- amorphous InGaZnO₄ with a low mass density of 4.75 g cm⁻³, O atom (bonded to 2 In and 2 Zn; 3.91 Å from the defect) at interstitial H (charge +1; as a hydroxyl; nearest metals Zn at 2.5 Å, Ga at 2.6 Å, Zn at 2.6 Å, In at 2.6 Å and In at 2.8 Å): r2SCAN (remark: such values missed their lab check; a learned potential made the glass; the sign means little, as η is near 1) NQCC C_Q for ¹⁷O -2.41 MHz, EFG asymmetry parameter η 0.97
- a-InGaZnO (In:Ga:Zn = 1:3:6), O atom (bonded to 2 Ga and 2 Zn; 3.54 Å from the defect) at interstitial H (charge +1; as a hydroxyl; nearest metals Zn at 2.5 Å, Zn at 2.5 Å, Zn at 2.5 Å, In at 2.6 Å and Zn at 3.1 Å): r2SCAN (remark: such values missed their lab check; a learned potential made the glass) NQCC C_Q for ¹⁷O -2.68 MHz, EFG asymmetry parameter η 0.65
- amorphous In-Zn mixed oxide with a molar In-to-Zn ratio of 1:1, O atom (neighbours Zn at 1.96 Å (which has 4 O), Zn at 2.02 Å (4 O), In at 2.26 Å (5 O), In at 2.27 Å (6 O); 2.52 Å from the defect) at an O vacancy (charge +2; the missing O was bonded to 2 In and 1 Zn; nearest metals In at 2.1 Å, Zn at 2.2 Å, In at 2.3 Å, Zn at 2.9 Å and In at 2.9 Å): r2SCAN (remark: such values missed their lab check; a learned potential made the glass) NQCC C_Q for ¹⁷O -2.77 MHz, EFG asymmetry parameter η 0.41
- a-InGaZnO (In:Ga:Zn = 1:3:2), O atom (bonded to 1 In, 1 Ga and 1 Zn; 2.98 Å from the defect) at interstitial H (charge +1; as a hydroxyl; nearest metals Ga at 2.4 Å, Zn at 2.6 Å, In at 2.6 Å, Ga at 2.7 Å and Zn at 2.9 Å): HSE06 on r²SCAN geometries (remark: such values missed their lab check; a learned potential made the glass) NQCC C_Q for ¹⁷O 5.20 MHz
- amorphous In-Ga mixed oxide with a molar In-to-Ga ratio of 3:1, O atom (of a hydroxyl; neighbours Ga at 1.92 Å (which has 3 O), In at 2.32 Å (6 O), In at 2.34 Å (6 O); H at 0.970 Å; 0.97 Å from the defect) at an O vacancy holding two H (charge +2; as one H on metal and a hydroxyl; the missing O was bonded to 2 In and 2 Ga; nearest metals Ga at 2.0 Å, In at 2.2 Å, Ga at 2.2 Å, In at 2.7 Å and Ga at 3.4 Å): HSE06 on r²SCAN geometries (remark: such values missed their lab check; a learned potential made the glass) NQCC C_Q for ¹⁷O -6.21 MHz, EFG asymmetry parameter η 0.71
- amorphous In-Ga-Zn oxide (In:Ga:Zn = 2:1:2), O atom (neighbours Zn at 1.90 Å (which has 4 O), In at 2.13 Å (6 O), In at 2.15 Å (5 O); 3.86 Å from the defect) at an O vacancy holding one H (charge -1; as H on metal; the missing O was bonded to 3 In and 1 Ga; nearest metals Ga at 1.6 Å, In at 2.2 Å, In at 2.4 Å, In at 2.5 Å and Ga at 3.4 Å): r2SCAN (remark: such values missed their lab check; a learned potential made the glass; it may ionize in a larger cell; metals trap two of the electrons, and in HSE06 such forms are almost never as stable as charge +1; includes a lasting rearrangement of the glass) NQCC C_Q for ¹⁷O 4.57 MHz, EFG asymmetry parameter η 0.35
- amorphous In-Ga-Zn oxide (In:Ga:Zn = 2:1:3), O atom (bonded to 2 In and 2 Zn; 3.01 Å from the defect) at interstitial H (charge -1; as a hydroxyl; nearest metals In at 2.5 Å, Zn at 2.7 Å, In at 2.8 Å, In at 2.8 Å and In at 3.1 Å): r2SCAN (remark: such values missed their lab check; a learned potential made the glass; it may ionize in a larger cell; metals trap two of the electrons, and in HSE06 such forms are almost never as stable as charge +1; includes a lasting rearrangement of the glass) NQCC C_Q for ¹⁷O 3.55 MHz, EFG asymmetry parameter η 0.33
- a-InGaZnO (In:Ga:Zn = 3:1:2), O atom (bonded to 2 In and 1 Ga; to 2 In, 1 Ga and 1 Zn without the defect; 2.55 Å from the defect) at an O vacancy (charge +2; the missing O was bonded to 2 In, 1 Ga and 1 Zn; nearest metals In at 2.1 Å, In at 2.3 Å, Ga at 2.4 Å, Zn at 2.9 Å and Ga at 3.3 Å): HSE06 on r²SCAN geometries (remark: such values missed their lab check; a learned potential made the glass; includes a lasting rearrangement of the glass) NQCC C_Q for ¹⁷O -3.03 MHz
- a-InGaZnO (In:Ga:Zn = 4:2:3), O atom (bonded to 3 In and 1 Zn; 3.29 Å from the defect) at an O vacancy holding one H (charge -1; as H on metal; the missing O was bonded to 1 In, 1 Ga and 2 Zn; nearest metals Ga at 1.7 Å, Zn at 2.1 Å, In at 2.5 Å, Zn at 2.9 Å and Zn at 3.5 Å): LAK on r²SCAN geometries (remark: such values missed their lab check; a learned potential made the glass; it may ionize in a larger cell; metals trap two of the electrons, and in HSE06 such forms are almost never as stable as charge +1) NQCC C_Q for ¹⁷O -2.60 MHz
- a-InGaZnO (In:Ga:Zn = 1:1:2), O atom (bonded to 2 Ga and 1 Zn at 1.81 to 2.02 Å), undefected host, quenched structure no. 2: r2SCAN (remark: such values missed their lab check; a learned potential made the glass) NQCC C_Q for ¹⁷O 5.18 MHz, EFG asymmetry parameter η 0.61
- amorphous Ga-Zn mixed oxide with a molar Ga-to-Zn ratio of 2:1, O atom (bonded to 1 Ga and 2 Zn; 3.50 Å from the defect) at interstitial H (charge +1; as a hydroxyl; nearest metals Zn at 2.3 Å, Ga at 2.4 Å, Zn at 2.6 Å, Zn at 2.8 Å and Ga at 3.1 Å): r2SCAN (remark: such values missed their lab check; a learned potential made the glass; the sign means little, as η is near 1) NQCC C_Q for ¹⁷O -3.50 MHz, EFG asymmetry parameter η 0.99
- amorphous In-Zn mixed oxide with a molar In-to-Zn ratio of 5:1, O atom (bonded to 4 In; 3.65 Å from the defect) at interstitial H (charge +1; as a hydroxyl; nearest metals In at 2.4 Å, In at 2.5 Å, In at 2.6 Å, In at 2.8 Å and In at 3.3 Å): HSE06 on r²SCAN geometries (remark: such values missed their lab check; a learned potential made the glass) NQCC C_Q for ¹⁷O -3.11 MHz